crystal, space group, case, functional, result, expt.
C4Cl6, "C2/m, monoclinic", P = 1.5 GPa, HSE06+BSE, Eb (lowest direct exciton) 1.969 eV; energy of the lowest optically active exciton 4.392 eV; refractive index at λ = 589 nm from the Bethe–Salpeter equation 1.855, -
GeS2, "I-42d, tetragonal", "+3% [001] uniaxial strain, lateral dimensions fixed", HSE06+BSE, Eb (lowest direct exciton) 0.596 eV; energy of the lowest optically active exciton 3.255 eV; refractive index at λ = 589 nm from the Bethe–Salpeter equation 2.553, unstrained GeS2 (amorphous): refractive index 2.2 (at 589 nm)
RbBr, "R3m, rhombohedral", at the lattice parameters of RbCl, HSE06+BSE, Eb (lowest direct exciton) 0.713 eV; energy of the lowest optically active exciton 4.870 eV; refractive index at λ = 589 nm from the Bethe–Salpeter equation 1.813, "unstrained RbBr (Fm-3m): refractive index 1.553 (single crystal, at 589 nm, 298 K)"
MgGeO3, "P2_1/m, monoclinic", P = 1 GPa, HSE06+BSE, Eb (lowest direct exciton) 0.707 eV; energy of the lowest optically active exciton 4.693 eV; refractive index at λ = 589 nm from the Bethe–Salpeter equation 1.803, "MgGeO3 (phase not stated) at ambient pressure: refractive index 1.741 (at 589 nm, least principal value)"
SeO3, Cmcm, -, HSE06+BSE, Eb (lowest direct exciton) 3.477 eV, -
COTe, "R3m, rhombohedral", -, HSE06+BSE, Eb (lowest direct exciton) 2.804 eV; energy of the lowest optically active exciton 3.312 eV, -
BaSrYSbO6, I-4, -, HSE06+BSE, Eb (lowest direct exciton) 0.764 eV; refractive index at λ = 589 nm from the Bethe–Salpeter equation 2.009, -
ZnF2, I4/mmm, on the lattice of FeF2, HSE06+BSE, Eb (lowest direct exciton) 0.921 eV; refractive index at λ = 589 nm from the Bethe–Salpeter equation 1.634, "unstrained ZnF2 (rutile, P42/mnm): refractive index 1.497 (single crystal)"
ZnZrO3, "R3c, rhombohedral", at the lattice parameters of ZnTiO3, HSE06+BSE, Eb (lowest direct exciton) 0.530 eV; energy of the lowest optically active exciton 5.575 eV; refractive index at λ = 589 nm from the Bethe–Salpeter equation 2.207, -
TlSbF6, "R-3, rhombohedral", -, HSE06+BSE, Eb (lowest direct exciton) 2.722 eV; energy of the lowest optically active exciton 4.080 eV; refractive index at λ = 589 nm from the Bethe–Salpeter equation 1.720, -
TiP2O6F2, "P-3, trigonal", P = 0.5 GPa, HSE06+BSE, Eb (lowest direct exciton) 1.394 eV; energy of the lowest optically active exciton 3.593 eV; refractive index at λ = 589 nm from the Bethe–Salpeter equation 1.921, -
C10H10Cl2CdN6O2, "P-1, triclinic", -, HSE06+BSE, Eb (lowest direct exciton) 2.374 eV, -